A neutral missing vanadium atom in AlV2 (I4/mmm, tetragonal) (supercell of 27 atoms) was studied in r2SCAN, where its density of states within about 0.4 eV of the Fermi energy equals 0.869 states/eV per atom.

Within r2SCAN, the (010) Sn4CuNiCa2 surface (Amm2, orthorhombic) (thickness t = 4.4 Å) is found to have an E_surf of 0.72 J/m^2.